- zinc-blende gallium monoarsenide (space group F-43m), vacancy-Ga pair (Vac_As–Ga_As), charge 0, spin 1/2, about C1 symmetry, nucleus: As with 4 Ga at 2.40 to 2.51 Å, 3.8 Å from the atom with the most spin: HSE06 hybrid DFT (remark: the isotropic part lacks core polarization; in a test radical the isotropic part was over 25% off the all-electron value) ⁷⁵As hyperfine principal component A1 (ordered by increasing magnitude) 60.8 MHz, principal HFCC A(⁷⁵As), intermediate in magnitude 62.7 MHz, ⁷⁵As hyperfine principal component Azz (largest in magnitude) 120 MHz